First-principles data

At the r²SCAN with HSE06 band edges level, boron-site calcium in cubic BAs in F-43m, #216 (remark: this method missed its lab check) shows an acceptor ionization energy (0/-) of 0.82 eV and a (0/-) defect level below the bottom of the conduction band of 1.01 eV.